DFT results

the gas-phase oxidative addition Ru(CH2CHCHCH2)(CO)2 + CH3OH → RuH(CH2CHCHCH2)(CH3O)(CO)2 was studied in ωB97X-D3(BJ) (remark: a species has a lower, rearranged form), where its q$_{Hirshfeld}$(Ru) in the product equals 0.33 e.